DFT results

[r2SCAN+rVV10] Al6CuRu3 (space group Amm2): D(E) averaged from about 0.4 eV below to about 0.4 eV above EF = 0.322 states/eV per atom
[PBEsol] KBaSb (space group P63/mmc), (11-20) surface, 11.9 Å film: IP = 2.56 eV
[PBEsol] MnPt7Ge2Bi2 (space group I4/mmm), neutral Mn-on-Ge antisite, 24-atom cell, from the pure elements: formation enthalpy = 2.26 eV
[MACE-MPA-0 (machine-learned potential)] Rh3PdCa2Ge2P2 (space group C2): bulk modulus = 92 GPa
[r2SCAN] RhLi2O2F (space group P-3m1), neutral Li vacancy, supercell size: 54 atoms: total magnetization of the cell = 1 Bohr magnetons, highest spin moment of any atom = 0.102 Bohr magnetons
[LDA] ZrCdTlF7 (space group Cmcm), neutral Tl vacancy, supercell size: 40 atoms: total magnetization of the cell = 1 Bohr magnetons, highest spin moment of any atom = 0.555 Bohr magnetons
[PBEsol] Ta2PtPd4 (space group C2/m), (100) surface, 8.9 Å film: D(E) averaged from about 0.2 eV below to about 0.2 eV above EF = 0.650 states/eV per atom
[PBEsol] SnCdNa2Cl6 (space group R3): calculated width of the largest electronic gap close to EF = 2.618 eV, calculated energy of the lowest unoccupied state relative to the highest occupied state = 2.618 eV